crystal  symmetry  case  functional  remark  result  experiment
Al2ScLa  P4/mmm  substitutional zinc impurity at the aluminum site (ZnAl), 5% Zn doping  MS-PBEl  -  DOS within ~0.4 eV of E_F 0.571 states/eV per atom  -
Al3Ga2PAs4  R3m  (11-20) face, 8.0 Å slab  SCAN+rVV10  -  electron affinity 4.16 eV  -
AgSr3  R-3c  -  DFT-r2SCAN  -  DOS within ~0.4 eV of E_F 0.878 states/eV per atom  -
Pt2FeV  Pmmn  (001) face, 9.4 Å slab  DFT-r2SCAN  doubtful  E_surf 1.88 J m-2  -
Zn2MgSe2Te  Cmc21  -  DFT-r2SCAN  -  volume 25.8 Å³/atom  -
TlYSeTe  P-6m2  neutral selenium vacancy (VSe), 32-atom simulation cell  GW (G₀W₀@r2SCAN)  doubtful  theoretical largest gap near E_F 0.815 eV  -
AgYSrSSe2  Cmcm  -  PET-OMat-S+D3(BJ) (machine-learned potential)  -  E_form -1.63 eV per atom  -
LaNb2Al4  I4/mmm  V substituting for Nb, 1 in 8  DFT-r2SCAN  -  substitution energy 0.47 eV  -
T2-Ta5B2Si  -  -  DFT-HSE06  -  DOS within ~0.4 eV of E_F 0.248 states/eV per atom  -
PdBaTe  I41md  -  BEEF-vdW  -  harmonic mean of the directional hole effective masses 0.226 m₀  -
rhombohedral dibismuth triselenide  R-3m  substitutional rhenium impurity at the bismuth site (ReBi), 1-in-14 replacement  DFT-HSE06  -  theoretical largest gap near E_F 0.204 eV; net spin magnetisation per cell 2.007 Bohr magnetons; maximum local spin moment 1.549 Bohr magnetons  undoped Bi2Se3 (tetradymite type, R-3m): band gap = 0.28 eV
FeNi3  P4/nmm  (100) face, 4.9 Å slab  DFT-HSE06  doubtful: it includes the strain energy of another functional's geometry  E_surf 1.80 J m-2  -
Au2MgSrGe2  P-3m1  -  r2SCAN+SOC  -  volume 21.0 Å³/atom  -
SrGe2  R-3m  neutral Sr vacancy, 24-atom cell, Ge-rich  DFT (LDA)  doubtful  E_form 1.37 eV  -
Hf3Nb6Al5Hg  Pmc21  far pair  r2SCAN+SOC  doubtful: it includes the strain energy of another functional's geometry  pair binding energy (negative = bound) -0.029 eV  -
Ba2ScP2  C2/c  neutral Ba vacancy, 30-atom cell, from the pure elements  DFT-HSE06  doubtful: it includes the strain energy of another functional's geometry  E_form 0.80 eV  -
HgAg2GeSe3Te  Cm  substitutional cadmium impurity at the silver site (CdAg), 1-in-8 replacement  DFT-r2SCAN  doubtful  substitution energy -0.62 eV  -
Pb6CdZnZr10  P-31m  -  DFT-HSE06  -  DOS within ~0.4 eV of E_F 0.571 states/eV per atom  -
Pb8S3SeTe4  R-3m  substitutional gallium impurity at the lead site (GaPb) (next to 2 S, 1 Se and 3 Te), 1-in-16 replacement  r2SCAN+rVV10  -  theoretical largest gap near E_F 0.292 eV; theoretical electronic gap between occupied and empty levels 0.000 eV  -
Au3MnTi4  P4/mmm  neutral antisite titanium on the gold sublattice (TiAu) (13-fold site), 32-atom simulation cell  DFT-r2SCAN  doubtful  net spin magnetisation per cell 12.21 Bohr magnetons  -
Sn3PtNb12  Pmmm  neutral niobium vacancy (VNb) (site 5 of 5), pure-element reservoirs, 32-atom supercell  DFT-HSE06  doubtful: it includes the strain energy of another functional's geometry  E_form 2.50 eV  -
MoW2Se4Te2  Cm  -  HSE06+D3  -  ρ 8.746 g cm⁻³; average nearest-neighbor distance 2.554 Å; unit cell dimension a 17.35 Å; length of lattice vector b 3.341 Å; c lattice constant 7.040 Å; lattice angle β of the conventional cell 105.7 degrees  -
HfZrAsP  P-6m2  (11-20) surface, 7.4 Å film  DFT-HSE06  -  E_vac − E_F 3.95 eV  -
GaZn4Au3La2  P-4m2  neutral gold vacancy (VAu) (4-fold site), pure-element reservoirs, 30-atom supercell  r2SCAN-L  doubtful: it includes the strain energy of another functional's geometry  E_form 1.01 eV  -